DFT results

Formula & Space group & Case & Theory & Remark & Result \\
\hline
ScF3(100) at its sixfold site & - & ligand transfer F* + SiCl4 → Cl* + SiFCl3, which hands Cl to a top Sc atom (originally bonded to 6 F), 1.62 nm² cell & HSE06-D3(BJ)//r2SCAN+rVV10 & not checked against measurements & adsorption energy of the unreacted molecule (negative = exothermic) -0.68 eV; ΔE (separated reactants → separated products) -0.39 eV; reaction energy from the separated reactants to the adsorbed products, before desorption -1.06 eV; E_des of the gaseous product 0.67 eV \\
SiH2I2(a) → SiH2I(a) + I(a) on Si-terminated CoSi2(111) predosed to a coverage of 5.4 Co atoms/nm² & - & 1.12 nm² cell & harmonic transition-state theory on r2SCAN+rVV10//rev-vdW-DF2 & the same calculation in rev-vdW-DF2 missed its lab check on clean surfaces' barriers; may include the slab's own magnetism; an adsorbed state may be short-lived; it may split as it lands; the saddle has no imaginary mode on a rigid slab; the barrier may be too low, as DFT didn't follow the whole path; an earlier saddle may be higher & log10(kf/s⁻¹) at 200 °C 7.8; log10(kf/s⁻¹) at 300 °C 8.7; log10(kf/s⁻¹) at 400 °C 9.2 \\
amorphous SiO2 of ordinary density, built by bond switching & - & reaction Si-O + H2 → Si-H + H-O of one molecule with one Si-O bond, at one 1.61 Å bond picked as typical, with the attacked Si bonded to 4 O, and the leaving O to 2 Si at an angle of 146° to the bond & transition-state theory on r2SCAN+rVV10 & not checked against measurements; the glass is a bond-switching model; no tunnelling or back reaction & log10(A/s⁻¹) at 900 °C (ZPE term included in A) 11.7 \\
Ni2Al3 & No. 164 & Ti solute, rich limits set by the pure elements or spontaneous vacancies, ignoring other compounds & PBEsol on r2SCAN geometries & the same calculation in r2SCAN missed its lab check; this route is in doubt & Ni-rich equilibrium activation enthalpy of diffusion via V_Ni, with its most stable site as the zero of energy 6.39 eV; Ni-rich equilibrium activation enthalpy of diffusion via V_Al, with its most stable site as the zero of energy 2.65 eV; Al-rich equilibrium activation enthalpy of diffusion via V_Ni, with its most stable site as the zero of energy 2.25 eV; Al-rich equilibrium activation enthalpy of diffusion via V_Al, with its most stable site as the zero of energy 3.69 eV \\
N2O* → NO* + N* on EtCp-precovered Mo(110) (2.3 EtCp/nm²) & - & 1.75 nm² cell & harmonic transition-state theory on rev-vdW-DF2 & this method missed its lab check on clean surfaces' barriers; an adsorbed state may be short-lived; it may split as it lands & log10(kf/s⁻¹) at 200 °C 7.5; log10(kf/s⁻¹) at 300 °C 8.5; log10(kf/s⁻¹) at 400 °C 9.2 \\
amorphous Ga-Zn oxide (Ga:Zn = 5:1) & - & O atom (bonded to 2 Ga and 2 Zn at 1.89 to 2.11 Å), defect-free, quenched sample 8 & HSE06 on r2SCAN geometries & such values missed their lab check; a learned potential made the glass & ¹⁷O quadrupole coupling C_Q (eQV_zz/h) 3.59 MHz \\
hydroxylated m-HfO2(-111) surface (OH coverage: 2.3 nm⁻² terminal, 2.3 nm⁻² bridging) & - & band of the bend of OH bonded to Hf (one mode per cell) at the reacting site after the step O-H* + RuCp2 → O-Ru(C5H5)* + CpH, 1.3 nm² cell & PBEsol & not checked against measurements; the product may have lower forms; rough, from few k-points & absolute IR intensity A per cell (E ∥ surface, both directions summed) 48 km/mol \\
α-TeO2 & P41212 & Ba on Te's site & HSE06 & a further charge may be stable & most positive thermodynamically stable charge state 0.00 e; minimum stable charge state -2 e \\